Calculated properties

compound & symmetry & measured & theory & result \\
\hline
Y16BiHf15O56 & R-3m & - & DFT (r2SCAN) & density 7.51 g/cm³; energy above competing phases 44 meV/atom; cohesive energy 7.40 eV/atom \\
Cs2Pb2Se3 & C2/c & - & r2SCAN+rVV10 & density 5.98 g/cm³; energy above competing phases 1 meV/atom; cohesive energy 3.25 eV/atom \\
NiCr2O4 & I41md & NiCr2O4 (spinel, Fd-3m): density = 5.27 g/cm³ & DFT (r2SCAN) & density 5.28 g/cm³; energy above competing phases 30 meV/atom; cohesive energy 5.32 eV/atom \\
Ho$_{2}$PSe & Pmmn & - & DFT (r2SCAN) & density 7.99 g/cm³; energy above competing phases -11 meV/atom; states at Fermi level 0.26 per eV per atom \\
BaNiGe & Pnma & - & DFT (LDA) & density 6.41 g/cm³; energy above competing phases -22 meV/atom; states at Fermi level 0.63 per eV per atom \\
SnSbTe3 & R-3 & - & r2SCAN+rVV10 & density 5.95 g/cm³; energy above competing phases 58 meV/atom; cohesive energy 2.85 eV/atom \\
La3Ni6Zn5 & Immm & - & r2SCAN+rVV10 & density 7.83 g/cm³; energy above competing phases 36 meV/atom; cohesive energy 3.94 eV/atom; states at Fermi level 0.58 per eV per atom \\
CaI$_{6}$K$_{4}$ & R$\bar{3}$c & - & r2SCAN+rVV10 & density 3.49 g/cm³; energy above competing phases 14 meV/atom; cohesive energy 3.06 eV/atom \\
LaO$_{3}$Sc & R$\bar{3}$c & LaO3Sc (perovskite, Pnma): density = 5.786 g/cm³ (from unit-cell volume) & r2SCAN+rVV10 & density 5.85 g/cm³; energy above competing phases 21 meV/atom; cohesive energy 7.27 eV/atom \\
Sr(NO3)2 & Pa-3 & density = 2.986 g/cm³ (single crystal, 293 K) & DFT (r2SCAN) & density 3.00 g/cm³; energy above competing phases -354 meV/atom; cohesive energy 4.33 eV/atom \\
HfNZr$_{2}$ & Cmc2$_{1}$ & - & DFT (r2SCAN) & density 8.69 g/cm³; energy above competing phases 16 meV/atom; cohesive energy 6.66 eV/atom; states at Fermi level 0.61 per eV per atom \\
Se$_{3}$Zr & P2$_{1}$/m & - & r2SCAN+rVV10 & density 5.66 g/cm³; energy above competing phases -62 meV/atom; cohesive energy 4.76 eV/atom \\